{"formula": "Ni2CeSi2 (100) surface", "sg": "I4/mmm", "case": "6.0 Å thick film", "xc": "GGA-PBEsol", "density of electronic states g(E) within roughly 0.2 eV on either side of the Fermi level [states/eV per atom]": 1.666, "spin polarisation of the electronic states near the Fermi level [%]": 53.46, "largest local magnetic moment (spin contribution) [μ_B]": 0.713}
{"formula": "Zn4CdMgS6", "sg": "P3m1", "case": "neutral point defect H_{i}, simulation box of 36 atoms", "xc": "GGA-PBEsol", "remark": "doubtful: the moment doesn't fit the electron count, so bands are partly filled on this k-mesh", "M_tot per cell [μ_B]": 0.875, "largest local magnetic moment (spin contribution) [μ_B]": 0.134}
{"formula": "Pt4Au5", "sg": "I4/mmm", "xc": "EAM (force field)", "bulk modulus B [GPa]": 151}
{"formula": "CdReMn2Ge2", "sg": "Cccm", "xc": "PBEsol+DMFT", "long-time d-shell moment in the paramagnet (maximum over sites) [μ_B]": 3.126, "largest instantaneous d-shell magnetic moment [μ_B]": 3.353}